| Formula | Space group | System | Functional | DOS near EF (about ±0.4 eV) [states/eV per atom] |
|---|---|---|---|---|
| CoSn2 | No. 140 | Al replacing Co, 1 out of 8 | HISS | 0.352 |